Calculated properties

compound & symmetry & system & theory & remark & result & measured \\
\hline
a 6-layer stack of MoS2 in AbA BcB CaC AbA BcB CaC stacking & - & sites lettered from the bottom, anions in capitals & rev-vdW-DF2 with spin-orbit coupling & not checked against measurements & valence band maximum relative to the vacuum above (at Γ) -5.618 eV; share of the valence band maximum on layer 1 from the bottom 0.00 %; share of the valence band maximum on layer 2 from the bottom 1 %; share of the valence band maximum on layer 3 from the bottom 7 %; share of the valence band maximum on layer 4 from the bottom 28 %; share of the valence band maximum on layer 5 from the bottom 46 % & - \\
cuprite Cu$_2$O & - & Li$_\text{i}$, most stable configuration on the diffusion path & r²SCAN & not checked against measurements & lowest principal value of the elastic dipole (positive if it expands the crystal) (charge +1, Fermi level at the valence band top) -8.1 eV; middle principal value of the elastic dipole (positive if it expands the crystal) (charge +1, Fermi level at the valence band top) -7.4 eV; highest principal value of the elastic dipole (positive if it expands the crystal) (charge +1, Fermi level at the valence band top) -5.0 eV & - \\
gas-phase ligand exchange SiH3N(CH3)2 + SiH3N(CH3)2 → SiH2(N(CH3)2)2 + SiH4 & - & - & ωB97X-D3(BJ) & - & activation entropy at 298 K and 1 bar (from separated reactants, singlet path) -202.4 J/(mol K); zero-point contribution to the activation enthalpy (from separated reactants, singlet path) 9.5 kJ/mol & - \\
the reaction Al(CH3CH(CH2)CH3)2* → Al(CH3CH(CH2)CH3)* + CH3CH(CH2)CH3* on Al/Ir-terminated IrAl(110) & - & - & RPBE//rev-vdW-DF2 & - & activation barrier from the adsorbed reactant 0.36 eV & - \\
bare Cu(111) & - & Ge atom (in Ge2H5; bonded to 3 H and Ge) of reacted Ge2H6 (split into Ge2H5 (on Cu) and H (on Cu)), coverage 1.14 per nm² & PBEsol ΔSCF on r2SCAN+rVV10 geometries & not checked against measurements; a 3p hole stands in for the 3d one; other products may be lower & core-level Ge 3d5/2 binding-energy shift (relative to Ge bonded to 3 H and Ge in gaseous Ge2H6, after adding the adsorbate-free surface's work function) -1.81 eV & - \\
the aqueous equilibrium [OsO4] + H2O ⇌ [OsO4(OH)]⁻ + H⁺ & - & - & LC-ωPBE-D3(BJ)/SMD//B3LYP-D4 with no outer waters and a literature proton hydration energy & the same calculation in ωB97M-V/SMD missed its lab check; the method's mean absolute error on like measurements is 4.1 log units & pKa at 25 °C 20.1 & - \\
gas-phase reaction MoO2Br2 + cyclo[OSiH2OSiH2OSiH2] → MoO2(OSiH2OSiH2OSiH2Br)Br & - & second reactant: a molecular model of a siloxane ring of three Si; surface modeled: silica & PW6B95-D3(BJ)//ωB97X-D3(BJ) & not checked against measurements & activation enthalpy at 298 K (from separated reactants, singlet path) 82.0 kJ/mol & - \\
C$_2$H$_6$* → C$_2$H$_5$* + H* on the Si-terminated tetragonal MoSi$_2$(112) surface & - & - & rev-vdW-DF2 & not checked against measurements & reaction energy (each species adsorbed separately) -0.78 eV & - \\
α-quartz SiO2 & P3221 & interstitial Na, charge 0, spin 1/2, about C1 symmetry, nucleus: O with 2 Si at 1.59 to 1.69 Å, 1.69 Å from the atom with the most spin & HSE & this charge is never the stable one & net p spin on the atom (in its PAW sphere) 0.073 electrons & - \\
alpha-GeSe & - & Ni$_\text{i}$ & DD-RSH-CAM & a lower state may be missing; a further charge may be stable; this method missed its lab check & highest stable charge 2 e; lowest stable charge 0.00 e & - \\
BHCl_ads on molybdenum (110) & - & - & rev-vdW-DF2 & this method missed its lab check & formation energy (against BH3(g), HCl(g) and H2(g)) -2.99 eV & - \\
amorphous InGaZnO4 of low density (4.75 g/cm³) & - & O atom (bonded to 2 Ga and 1 Zn at 1.83 to 2.02 Å), defect-free, quenched sample 3 & r²SCAN & such values missed their lab check; a learned potential made the glass & quadrupole coupling C_Q of ¹⁷O 5.86 MHz; field-gradient asymmetry η 0.38 & - \\
wurtzite GaN with Zn on 8.33% of the cation sites and Zr on 8.33% of the cation sites & - & (0001) film at 0% biaxial strain, one quasi-random Ga40Zn4Zr4N48 cell & GGA-PBEsol & the same calculation in r2SCAN+rVV10 missed its lab check & optical permittivity perpendicular to c 6.28; optical permittivity along c 6.55 & - \\
gas-phase ion-pair formation e⁻ + EtPO3H2 → PO(OH)2⁻ + C2H5⁺ + e⁻ & - & parent molecule: ethylphosphonic acid & CCSD(T)//ωB97X-D3(BJ) & not checked against measurements & thermochemical threshold energy at 0 K 9.59 eV & - \\
short-circuited Mo(110)/Hf$_{0.5}$Zr$_{0.5}$O$_2$(001)/Mo(110) capacitor with a polar Pca2_1 film & - & 8 cation planes thick, ordered alloy, bcc Mo strained to fit the film, abrupt single-domain model, polarization counted from cubic fluorite, polarized from bottom to top, with one O vacancy between cation planes 1 and 2 from the bottom, on a site that is fourfold in the bulk, one per 79 Å², neutral cell, planes counted from the interface that the polarization points away from & r2SCAN+rVV10 & not checked against measurements; the defect is spread over several sites & density of states at the Fermi level in cation plane 7 0.0087 per eV per cation; density of states at the Fermi level in cation plane 8 0.17 per eV per cation & - \\
Ge(100)-p(2×2) + 1.6 HCl/nm², adsorbed on the bare buckled-dimer surface & - & surface unit cell of 1.28 nm² & r2SCAN+rVV10 & from a provisional projection & mean Cl-Ge ICOHP (added Cl bonded to 1 Ge) -6.11 eV; mean Cl-Ge bond order ICOBI (added Cl bonded to 1 Ge) 0.86 & - \\
acetylacetone (enol) adsorbed on amorphous HfO2 with 6.7 OH per nm² & - & molecular adsorbate, areal density 0.84 nm⁻² & RPBE-D3//r2SCAN+rVV10 & not checked against measurements; one small patch, and a learned potential made the glass & adsorption energy (negative if bound) -1.20 eV & - \\
first transition state in the aqueous oxidation of the Ge-Si bond of Ge(OSiH3)2(SiH3)-SiH3 (a cluster model of SiGe under its native oxide) by peracetic acid & - & 3 further explicit waters, etchant at 1 mol/L, multistep oxidation; at this point: Ge-O forms and 3 H transfers & B3LYP-D4/C-PCM & - & Ge-Si distance (bond to the leaving group) 2.404 Å; magnitude of the imaginary frequency 476 cm-1; Ge-O distance (forming bond) 2.382 Å; angle between the forming bond and the bond to the leaving group 86 degrees & - \\
TiN & #225 & B trapped at a vacancy of Ti, relative to the defect-free crystal, B adjacent to 3 N, B$_2$H$_6$ as B source and H$_2$ as by-product, pure Ti as reservoir for the removed Ti & PBEsol on rescaled r2SCAN geometries & not checked against measurements & solution energy (without zero-point energy) 4.53 eV; solution energy (with zero-point energy from r2SCAN) 4.24 eV & - \\
3C-SiC & - & Ga$_\text{Si}$ & HSE & may be too deep; not converged with the cell's size; not checked against measurements & transition level above valence band (0/-1) 0.41 eV; transition level below conduction band (0/-1) 1.82 eV & SiC (3C, F-43m): defect level above the valence band 343 meV (single crystal, for Ga, acceptor, cubic site, photoluminescence) \\
glassy GeO$_2$ & - & reaction Ge-O + HF → Ge-F + H-O of one molecule with one Ge-O bond, for cleavage of one 1.73 Å bond selected for a low transition-state energy, where the attacked Ge has 4 O neighbors and the departing O has 2 Ge neighbors, with an Ge–O–Ge angle of 130° & PBE0-D3(BJ) on r2SCAN+rVV10 geometries & barely checked against measurements; a learned potential made the glass; other bonds change too; probably about 0.2 eV too low, to judge by coupled cluster on molecules; the attacked bond doesn't fully break & transition-state energy (relative to the free gas and the empty glass) 0.03 eV; activation barrier (from the molecule's lowest state beside the bond) 0.49 eV & - \\
single F-for-O substitution in an amorphous oxide with cation composition In:Ga:Zn = 5:1:3 & - & site bonds in the undoped host: Ga–O 1.79 Å, Zn–O 1.88 Å, In–O 2.10 Å, E$_F$ = E$_{VBM}$ + E$_g$, atomic references ½F$_2$ and ½O$_2$ & HSE06 (relaxed in HSE06) & a learned potential made the glass; not checked against measurements; one site in one model & formation energy (charge +1) -1.25 eV & - \\
non-crystalline Si$_3$N$_4$ with surface concentrations [NH$_2$] = 4.3 nm⁻² and [NH] = 4.3 nm⁻² & - & etch step (*N)3Si(NH2) + HF(g) → (*N)2SiF(NH2) + *NH (HF breaking the Si-N back bond), scission of the 1.79 Å bond at the Si with starting Si-N bonds of 1.73, 1.73, 1.79 and 1.79 Å, in-plane cell area 1.16 nm² & r2SCAN+rVV10 & not checked against measurements; one patch of a glass that a learned potential made; one site of one small amorphous model; the surface is metastable, as it has a lower form & adsorption energy before reaction (negative if bound) -0.75 eV; reaction energy (from the separated reactants to the product, at the best site found) -2.14 eV & - \\
aqueous-phase silicon–oxygen bond scission by OH⁻ in silicon oxynitride modeled as the SiF$_3$-OSi(NH$_2$)$_3$ cluster & - & 3 added explicit waters, c(etchant) = 1 mol/L, along the associative path & ωB97M-V/SMD//B3LYP-D4 & this method missed its lab check & Gibbs energy barrier at 25 °C (largest rise from the reactants or any minimum reached first) 54.2 kJ/mol; log10 of the Eyring rate per bond in s⁻¹ (25 °C, 1 mol/L of etchant) 3.3 & - \\